PbZn7O8 (P3m1), +4.5% biaxial strain in the (0001) plane | r2SCAN meta-GGA | electron effective mass 0.54 m_e
C18H12F4 (P-1), +2% uniaxial strain along [010] | r2SCAN+D3(BJ) (remark: doubtful) | electron effective mass 1.32 m_e
Ge2ZrSnO6 (P4/mmm) | GGA-PBEsol | electron effective mass 0.28 m_e
C4H8N3O4As (P1), at 1 GPa | rev-vdW-DF2 (remark: doubtful) | electron effective mass 4.49 m_e
nickel(II) pyrovanadate (Ni2V2O7) (C2/c) | r2SCAN meta-GGA (remark: not the ground state) | electron effective mass 2.13 m_e
Al6Te2Se3S (P3m1), -2% biaxial strain in the (0001) plane | TM | electron effective mass 0.51 m_e
zinc-blende cadmium(II) sulfide, +1% uniaxial strain along [110] | DFT-LDA | electron effective mass 0.10 m_e [measured: unstrained CdS (phase not stated): electron mass = 0.21 m_e (averaged effective mass)]
CoSCl (C2/m) | rVV10 | electron effective mass 0.64 m_e
ordered Rb0.5Na0.5CuH2 (F-43m) | r2SCAN-L | electron effective mass 0.55 m_e
montroydite (mercury oxide), -2.4% uniaxial strain along [010] | optB88-vdW | electron effective mass 1.33 m_e
ordered Hg0.25Zn0.75S0.25Se0.75 (Cm) | GGA-PBEsol | electron effective mass 0.06 m_e
ordered Ba0.25Sr0.75O (Cmmm) | mBEEF (remark: doubtful) | electron effective mass 0.56 m_e
lutetium oxide fluoride (LuOF) (R-3m), on the lattice of TbOF | r2SCAN meta-GGA | electron effective mass 0.41 m_e
C10H10F6IN2P (C2/m) | rVV10 (remark: doubtful) | electron effective mass 2.62 m_e
CsLuTe2 (P63/mmc) | r2SCAN meta-GGA | electron effective mass 0.44 m_e
CuCN (P6mm) | GGA-PBEsol | electron effective mass 0.29 m_e
C6H8N8O8 (C2/m), at 3 GPa | DFT-LDA | electron effective mass 1.38 m_e
Mg2Al2Se5 (P-3m1) | TM | electron effective mass 0.21 m_e
crystalline borazine (BNH2), at 2 GPa | HSE06+D3(BJ) | electron effective mass 1.29 m_e
BaLi4Bi2 (R-3m) | HSE06 hybrid DFT | electron effective mass 0.36 m_e
Pb3Mg5S8 (P3m1) | r2SCAN meta-GGA | electron effective mass 1.01 m_e
C8H7SbS2 (P21) | rVV10 | electron effective mass 1.24 m_e
Na2ThP2 (P-3m1) | r2SCAN meta-GGA | electron effective mass 0.66 m_e
Pb5MgSe3Te3 (P3m1) | GGA-PBEsol | electron effective mass 0.19 m_e